| formula | space group | method | average Bader volume of Sc [Å3] | average Bader volume of Ni [Å3] | average Bader volume of Sb [Å3] |
|---|---|---|---|---|---|
| ScNiSb2 | P4/nmm | r²SCAN | 12.1 | 14.4 | 27.4 |